DFT results

Measurements on bulk La2O3 (P-3m1) find a band gap of 5.5 eV. The (0001) face of hexagonal lanthanum sesquioxide (18.1 Å thin film) was studied in LDA, where its calculated bandgap equals 3.84 eV.